Calculated properties

half-Heusler NiMgSb, neutral magnesium vacancy, Mg-rich | DFT (r2SCAN) | formation energy without structural relaxation 2.10 eV | ΔM$_{net}$ 0.0 μB
Sc$_7$CoBr$_{12}$ in #148, neutral scandium vacancy, site 3b at 0 0 0.5, Sc-rich | r2SCAN+rVV10 | formation energy without structural relaxation 2.75 eV | ΔM$_{net}$ 3 μB